Calculated properties

formula  system  theory  remark  IR intensity per cell from the dynamic dipole normal to the surface [km/mol]
Q³ α-cristobalite SiO2(101) surface (4.9 SiOH nm⁻²)  band of the rock of CH3 bonded to N (mixed with the antisymmetric N-C stretch of CH3 bonded to N; the 4th highest in wavenumber of 4 such; one mode per cell) at the reacting site after the step O-SiMe3* + SiH(NMe2)3 → O-SiH(NMe2)2* + SiMe3(NMe2) (earlier: SiMe3(NMe2) binds at O-H and loses NMe2 as HNMe2), cell area 1.6 nm²  rev-vdW-DF2  not checked against measurements; the product may have lower forms  6.4